Simulation summary

We ran PET-MAD-S 1.6 (machine-learned potential) on the (100) surface of SrSnS2F in #129 (7.8 Å thick layer) and found that its specific surface energy is 0.5 J/m^2. We ran hybrid DFT (HSE06) on the (11-20) surface of MgRh4Zn3 in #166 (4.2 Å thick layer) (remark: doubtful: it includes the strain energy of another functional's geometry) and found that its specific surface energy is 1.7 J/m^2. When the (110) surface of MgPd2Sb in Fm-3m (6.8 Å film) is calculated with r2SCAN+SOC, the specific surface energy is 0.8 J/m^2. We ran hybrid DFT (HSE06) on the (110) surface of TaMo10 in #12 (4.1 Å thick layer) (remark: doubtful: it includes the strain energy of another functional's geometry) and found that its specific surface energy is 3.3 J/m^2. When the (10-10) surface of hexagonal Na3P in P63/mmc (4.3 Å film) is calculated with DFT (PBEsol), the specific surface energy is 0.5 J/m^2. We ran r2SCAN+D3(BJ) on the (110) surface of TiPdSi in #62 (8.0 Å thick layer) (remark: doubtful: it includes the strain energy of another functional's geometry) and found that its specific surface energy is 2.7 J/m^2. When the (11-20) surface of Hf3NbAl2C2 in P3m1 (6.4 Å film) is calculated with MACE-MPA-0 (machine-learned potential), the specific surface energy is 2.1 J/m^2. We ran DFT (PBEsol) on the (100) surface of NbW2Mo3 in Cmmm (9.0 Å film) and found that its specific surface energy is 3.2 J/m^2. When the (100) surface of Hf5In2 in C2/m (6.3 Å film) is calculated with DFT (PBEsol), the specific surface energy is 1.8 J/m^2. When the (100) surface of V2Pd in #129 (7.4 Å thick layer) is calculated with DFT-LDA (remark: doubtful: it includes the strain energy of another functional's geometry), the specific surface energy is 3.1 J/m^2. When the (110) surface of Mg3PtPd in #63 (8.8 Å thick layer) is calculated with DFT (PBEsol), the specific surface energy is 1.2 J/m^2. We ran DFT (PBEsol) on the (11-20) surface of KLaSSe in #160 (6.5 Å thick layer) and found that its specific surface energy is 0.7 J/m^2. When the (110) surface of USeTe in Pnma (3.7 Å film) is calculated with DFT-LDA (remark: doubtful: it includes the strain energy of another functional's geometry), the specific surface energy is 0.7 J/m^2. When the (100) surface of BaO4 in C2/c (4.9 Å film) is calculated with r2SCAN+rVV10 (remark: doubtful: it includes the strain energy of another functional's geometry), the specific surface energy is 0.5 J/m^2. We ran mBEEF on the (001) surface of FrCdI3 in #12 (6.1 Å thick layer) (remark: doubtful: it includes the strain energy of another functional's geometry) and found that its specific surface energy is 0.1 J/m^2. We ran HSE12s+SOC on the (100) surface of ZrIr2In in #139 (8.6 Å thick layer) (remark: doubtful: it includes the strain energy of another functional's geometry) and found that its specific surface energy is 2.2 J/m^2. We ran MS2 on the (001) surface of Te (tellurium) in #221 (9.5 Å thick layer) (remark: doubtful: it includes the strain energy of another functional's geometry) and found that its specific surface energy is 0.2 J/m^2. We ran DFT (PBEsol) on the (100) surface of IrCu3 in #129 (6.7 Å thick layer) and found that its specific surface energy is 2.3 J/m^2. We ran r2SCAN+rVV10 on the (010) surface of Fe3CoNi6 in #11 (8.0 Å thick layer) (remark: doubtful: it includes the strain energy of another functional's geometry) and found that its specific surface energy is 2.5 J/m^2. We ran DFT (PBEsol) on the (110) surface of Ta3Nb4 in #139 (11.6 Å thick layer) and found that its specific surface energy is 2.4 J/m^2. We ran r2SCAN+D3(BJ)-ATM on the (11-20) surface of GaAl3N3As in P3m1 (6.5 Å film) and found that its specific surface energy is 0.9 J/m^2. We ran PET-OMat-S (machine-learned potential) on the (110) surface of RhPt in #141 (6.8 Å thick layer) and found that its specific surface energy is 2.2 J/m^2. We ran rigid-ion Morse (force field) on the (100) surface of scandium orthoaluminate perovskite in #62 (7.8 Å thick layer) and found that its specific surface energy is 2.2 J/m^2. We ran DFT (r2SCAN) on the (100) surface of WPd3 in #139 (5.8 Å thick layer) and found that its specific surface energy is 2.3 J/m^2.